{"compound": "O_i in the interfacial region of HfO2 on Ge(001)", "system": "0.5 Å into the Ge from interface 1, the upper (001) face of Ge against HfO2, bonded to 2 Ge at charge +2, bonded to 1 Ge + 1 Hf at charge -2", "method": "HSE06", "remark": "one site in one model; a metastable level; the defect moves or rebonds away from this site; its depth differs with its charge; this method missed its lab check", "E − E_v of Ge for the vertical -1 → -2 transition [eV]": 0.55, "Franck-Condon shift in the final state of the -1 → -2 charge transition [eV]": 0.30, "total mass-weighted displacement, -1/-2 [amu^½ Å]": 3.9}
{"compound": "H_i in the interfacial region of Al2O3 on Ge(001)", "system": "0.9 Å into the amorphous Al2O3 from interface 1, the upper (001) face of Ge against Al2O3, bonded to 1 O at charge +1, bonded to 1 O at charge -1", "method": "HSE06", "remark": "one site in one model; one charge is only metastable; includes a wider rearrangement of the stack; the H stays a proton, with its electrons on the stack's own atoms; this method missed its lab check", "E − E_v of Ge for the vertical 0 → -1 transition [eV]": 0.38, "Franck-Condon shift in the final state of the 0 → -1 charge transition [eV]": 0.46, "total mass-weighted displacement, 0/-1 [amu^½ Å]": 4.5}